Q: What does r²SCAN+rVV10 give for Zr2KSe6 [Immm]?
A: The volume per atom is 25 Å3/atom.

Q: What does HSE give for RbKCdSn [Amm2]?
A: The calculated band gap is 0.4 eV.

Q: What does r²SCAN give for FePdPtAg [P4mm]?
A: The average volume of iron atoms by Bader partitioning is 9.8 Å³, the average volume of palladium atoms by Bader partitioning is 16.7 Å³, the average volume of platinum atoms by Bader partitioning is 18.2 Å³ and the average volume of silver atoms by Bader partitioning is 15.7 Å³.

Task: estimate the r²SCAN+rVV10 shifted to the HSE06 gap result for AlFrTe2 [C2/c].
Answer: RI (589 nm, ⊥ bc plane) 2.31, b-axis refractive index at 589 nm 2.36 and c-axis refractive index at 589 nm 2.46

Task: estimate the r²SCAN+rVV10 result for RaGdAgSe3 [Cmcm].
Answer: d_NN(Ag–Se) 2.62 angstrom, d_NN(Gd–Se) 2.90 angstrom and d_NN(Ra–Se) 3.31 angstrom

Task: estimate the r²SCAN result for Mn2Tm [P63/mmc].
Answer: reflectivity at 450 nm 47 %, reflectivity at 550 nm 48 %, reflectivity at 633 nm 53 % and reflectivity at 650 nm 53 %

Q: What does r²SCAN give for Pt2MgY [P4/mmm]?
A: The interband part of Im ε(ω) at a photon energy of 0.5 eV is 44, the interband part of Im ε(ω) at a photon energy of 0.75 eV is 37, the interband part of Im ε(ω) at a photon energy of 1 eV is 24, the interband part of Im ε(ω) at a photon energy of 1.25 eV is 18, the interband part of Im ε(ω) at a photon energy of 1.5 eV is 19 and the interband part of Im ε(ω) at a photon energy of 2 eV is 15.

Q: What does HSE give for FeCu4BiPbS6 [Pmc21]?
A: The calculated minimum vertical gap between the valence and conduction bands is 1.49 eV and the calculated E_g^SOC is 1.31 eV.

Q: What does r²SCAN give for GaCu2Zr2 [Immm]?
A: The ρ × λ (worst axis) is 15.6 ×10⁻¹⁶ Ω m² and the transport spin polarization is 8 %.

Q: What does r²SCAN+rVV10 shifted to the HSE06 gap give for C15H13Br2ClN2O3 [P-1]?
A: The threshold energy for direct absorption of 1 per micrometer is 3.09 eV, the calculated onset energy in excess of the band gap E_g is 0.08 eV, the threshold energy for direct absorption of 10 per micrometer is 3.25 eV, the absorption coefficient at 589 nm from direct transitions is 0.00 per μm and the photovoltaic efficiency limit of a 0.5 μm film from direct optical transitions is 3.4 %.

Q: What does r²SCAN+rVV10 shifted to the HSE06 gap give for AgH2F6 [C2/m]?
A: The calculated onset energy in excess of the band gap E_g is 0.07 eV, the threshold energy for direct absorption of 10 per micrometer is 2.74 eV, the absorption coefficient at 589 nm from direct transitions is 0.00 per μm and the photovoltaic efficiency limit of a 0.5 μm film from direct optical transitions is 7.6 %.

Q: What does r²SCAN give for In3Na3TeS8 [R-3m]?
A: The electron effective mass m_n* (density of states) is 0.76 m₀, the N_c at 300 K is 1.7e+19 per cm³, the energy distance from the lowest conduction band to the next is 0.00 eV, the m_h is 1.3 m₀, the DOS effective mass m*_DOS (holes) is 4.9 m₀ and the VB effective density of states at 300 K is 2.7e+20 per cm³.

Q: What does r²SCAN+rVV10 give for SrCs2BrCl3 [Immm]?
A: The electron effective mass m_n* (density of states) is 0.44 m₀, the N_c at 300 K is 7.4e+18 per cm³, the energy distance from the lowest conduction band to the next is 0.58 eV, the m_h is 10 m₀, the DOS effective mass m*_DOS (holes) is 11 m₀ and the VB effective density of states at 300 K is 9.8e+20 per cm³.

Q: What does r²SCAN give for ZnNi2Sc2 [C2/c] (remark: metallic, and in good metals electrons carry most of the heat)?
A: The bulk-to-shear modulus ratio is 3.35, the longitudinal acoustic velocity is 5.19 km s⁻¹, the transverse sound velocity is 2.40 km s⁻¹, the average acoustic velocity is 2.70 km s⁻¹, the Debye temperature T_D is 321 K and the minimum phonon thermal conductivity is 0.89 W/m·K.

Q: What does r²SCAN give for PuCu2Sr2S5 [C2/m]?
A: The average volume of strontium atoms by Bader partitioning is 18.7 Å³, the average volume of copper atoms by Bader partitioning is 13.1 Å³, the average volume of plutonium atoms by Bader partitioning is 18.4 Å³ and the average volume of sulfur atoms by Bader partitioning is 26.9 Å³.

Q: What does r²SCAN give for Ti2Ca2O5Se2 [C2/m]?
A: The d_NN(Ti–O) is 1.79 angstrom, the nearest-neighbour spacing d(Se–Se) is 2.34 angstrom and the d_NN(Ca–O) is 2.35 angstrom.